Calculated properties

Formula	Method	Hirshfeld stockholder charge of the first reactant's vanadium atom [e]	H-H bond length (reacting bond, second reactant) [Å]	MBO(H–H) for the reacting bond in the second reactant
VOCl3 + H2 → VH(OH)Cl3 (addition, gas phase)	ωB97X-D3(BJ)	0.45	0.76	1.00